Computed values

Ta3WTi2C6 (P-3m1), -1% uniaxial strain along [11-20] by r²SCAN → mean transverse strain 0.233 %
defect chalcopyrite HgGa2Se4, +2% uniaxial strain along [001] by AM05 → hole mass (harmonic mean over directions) 0.244 m_e
UV2 (Fd-3m), +4.5% uniaxial strain along [001], other dimensions held by MACE-MPA-0 (machine-learned potential) → lowest optical phonon at the zone centre (negative if imaginary) 46.32 cm⁻¹
Ba2SOCl2 (C2) by PBEsol+D3 (remark: doubtful: it includes the strain energy of another functional's geometry) → formation energy -2.24 eV/atom